DFT results

Bi1 Ga1 Ge2 Se5 (space group P3m1, no. 156) by rev-vdW-DF2 -> crystal density 6.193 g/cm³, average nearest-neighbor distance 2.690 Å, lattice parameter along the a axis 3.920 Å, lattice parameter c 16.50 Å, Ga-site bond length averaged over the 6 nearest neighbours 2.704 Å